DFT results

When Rb₄VSe₄ (space group P4₂/nmc, no. 137) is calculated with r2SCAN+rVV10, the electron density of states mass is 9.4 m_e, the effective density of conduction states at 300 K is 7.2e+20 per cm³, the distance to the next conduction band of its spin is 0.00 eV, the distance to the conduction bottom of the other spin is 0.81 eV, the hole mass is 10 m_e and the hole density of states mass is 5.0 m_e.
When LiCa₂HgF₈ (space group P-1, no. 2) is calculated with r²SCAN, the electron density of states mass is 8.9 m_e, the effective density of conduction states at 300 K is 6.6e+20 per cm³, the distance to the next conduction band of its spin is 4.16 eV, the distance to the conduction bottom of the other spin is 3.93 eV, the hole mass is 7.2 m_e and the hole density of states mass is 8.8 m_e.
We ran r2SCAN+rVV10 on CsRbAs₂S₄ (space group C2, no. 5) and found that its electron density of states mass is 1.6 m_e, its effective density of conduction states at 300 K is 5e+19 per cm³, its distance to the next conduction band is 0.13 eV, its hole mass is 4.7 m_e, its hole density of states mass is 12 m_e and its effective density of valence states at 300 K is 1.1e+21 per cm³.
When NaSi2N3 (space group Cmc21) is calculated with r²SCAN, the electron density of states mass is 0.41 m_e, the effective density of conduction states at 300 K is 6.5e+18 per cm³, the distance to the next conduction band is 0.58 eV, the hole mass is 1.8 m_e, the hole density of states mass is 3.4 m_e and the effective density of valence states at 300 K is 1.6e+20 per cm³.
When CsYSiS₄ (space group P2₁, no. 4) is calculated with r2SCAN+rVV10, the electron density of states mass is 2.3 m_e, the effective density of conduction states at 300 K is 8.8e+19 per cm³, the distance to the next conduction band is 0.37 eV, the hole mass is 2.3 m_e, the hole density of states mass is 4.3 m_e and the effective density of valence states at 300 K is 2.2e+20 per cm³.
We ran r2SCAN+rVV10 on C₈H₁₆N₄O₅ (space group P2₁, no. 4) and found that its electron density of states mass is 17 m_e, its effective density of conduction states at 300 K is 1.8e+21 per cm³, its distance to the next conduction band is 0.00 eV, its hole mass is 5.9 m_e, its hole density of states mass is 5.1 m_e and its effective density of valence states at 300 K is 2.9e+20 per cm³.
When Ni2ScTaO6 (space group R3) is calculated with r2SCAN+U, the electron density of states mass is 9.1 m_e, the effective density of conduction states at 300 K is 6.9e+20 per cm³, the distance to the next conduction band of its spin is 0.04 eV, the distance to the conduction bottom of the other spin is 0.30 eV, the hole mass is 3.7 m_e and the hole density of states mass is 10 m_e.
We ran r2SCAN+rVV10 on Tl3UGe2Te6 (space group C2/m) and found that its electron density of states mass is 3.2 m_e, its effective density of conduction states at 300 K is 1.4e+20 per cm³, its distance to the next conduction band of its spin is 0.00 eV, its hole mass is 0.98 m_e, its hole density of states mass is 0.85 m_e and its effective density of valence states at 300 K is 2e+19 per cm³.
We ran r2SCAN+U+rVV10 on KNpVCl₆ (space group P-31c, no. 163) and found that its electron density of states mass is 20 m_e, its effective density of conduction states at 300 K is 2.3e+21 per cm³, its distance to the next conduction band of its spin is 0.00 eV, its hole density of states mass is 21 m_e, its effective density of valence states at 300 K is 2.3e+21 per cm³ and its distance to the next valence band of its spin is 0.00 eV.
When w-BN (space group P63mc) is calculated with r²SCAN, the electron density of states mass is 0.67 m_e, the effective density of conduction states at 300 K is 1.4e+19 per cm³, the hole mass is 0.92 m_e, the hole density of states mass is 1.5 m_e, the effective density of valence states at 300 K is 4.6e+19 per cm³ and the distance to the next valence band is 0.00 eV.
When KNaPtP₂ (space group Cmcm, no. 63) is calculated with r²SCAN, the electron density of states mass is 0.32 m_e, the effective density of conduction states at 300 K is 4.5e+18 per cm³, the distance to the next conduction band is 0.90 eV, the hole mass is 0.40 m_e, the hole density of states mass is 1.6 m_e and the effective density of valence states at 300 K is 5.1e+19 per cm³.
We ran r2SCAN+rVV10 on C₁₃H₁₁FO₄ (space group P-1, no. 2) and found that its electron density of states mass is 7.1 m_e, its effective density of conduction states at 300 K is 4.7e+20 per cm³, its distance to the next conduction band is 0.04 eV, its hole mass is 47 m_e, its hole density of states mass is 20 m_e and its effective density of valence states at 300 K is 2.3e+21 per cm³.